[r2SCAN] RbNaPtF6 (P312), neutral F interstitial, 27-atom cell, from the pure elements: formation energy E_f = 0.30 eV
[HSE06] Ir₃RhIn₄ (I4/mmm, #139), neutral Nᵢ defect, 32-atom cell: DOS near EF (about ±0.4 eV) = 0.385 states/eV per atom